DFT results

formula  space group  case  method  result
AuIn₂  No. 225  uniaxial ε_[110] = +1.5%, ε⊥ = 0  SOGGA11  DOS near EF (about ±0.2 eV) 0.341 states/eV per atom; average electron speed at the Fermi level 11.84 10⁵ m/s; E_strain 1.159 meV per atom; uniaxial stress (+ tensile, − compressive) 1.404 GPa
CaRuO₄  No. 88  -  r2SCAN meta-GGA  magnetic moment 0.00 μB per atom
AgIr₇  No. 123  -  r2SCAN meta-GGA  DOS near EF (about ±0.2 eV) 0.848 states/eV per atom
SrGa₂S₂Se₂  No. 66  -  DFT (PBEsol)  conduction-band effective mass 0.41 m_0